DFT results

Ba₂InSn₃ (Cm) / DFT-r2SCAN / calculated bandgap energy 0.0 eV
Br₈H₂KOs (P1̄) / DFT-HSE06 / calculated bandgap energy 1.6 eV
Cs₂MgS₄Zn₂ (C2/m) / DFT-HSE06 / calculated lowest direct bandgap 3.96 eV / calculated band gap including spin-orbit coupling 3.95 eV
Ge₄La₂Pt₃Sn (P4̄m2) / DFT-r2SCAN / average atomic basin volume of lanthanum from Bader analysis 21.8 Å³ / average atomic basin volume of platinum from Bader analysis 23.9 Å³ / average atomic basin volume of tin from Bader analysis 21.5 Å³ / average atomic basin volume of germanium from Bader analysis 16.9 Å³